First-principles data

[r2SCAN on HSE06 geometries] HfZrO4 [Pc], interstitial O, polar orthorhombic phase, Hf and Zr in alternate (001) planes, charge +1, spin 1/2, about C1 symmetry (remark: this charge is never the stable one): combined contribution of all hafnium atoms to the net spin magnetisation = -0.01 electrons, combined contribution of all oxygen atoms to the net spin magnetisation = 1.01 electrons, combined contribution of all zirconium atoms to the net spin magnetisation = -0.01 electrons
[r2SCAN] non-crystalline Ga-Zn oxide of metal composition Ga:Zn = 1:5, O atom (bonded to 1 Ga and 3 Zn; 2.51 Å from the defect) at interstitial H (charge +1; as a hydroxyl; nearest metals Zn at 2.3 Å, Zn at 2.4 Å, Zn at 2.5 Å, Zn at 2.7 Å and Zn at 2.7 Å) (remark: not checked against measurements; a learned potential made the glass; includes a lasting rearrangement of the glass; without the cell's charged background, about 0.2 eV higher per unit of positive charge; with the core hole its sign may differ): initial-state contribution to the O 1s binding energy shift from the average over O atoms in the defect-free film = 0.15 eV, initial-state oxygen 1s core-electron binding energy minus that of the same atom without the defect = -0.01 eV